Computed values

Compound & Space group & System & Method & Work function [eV] \\
\hline
hexagonal Y-Sc-Ir compound YScIr & P-62m, No. 189 & (10-10) surface, 6.1 Å thick film & vdW-DF-C09 & 2.39 \\
tetragonal Mg-Pt-Al compound MgPt2Al & P4/mmm, No. 123 & (110) surface, 6.1 Å thick film & optB88-vdW & 4.28 \\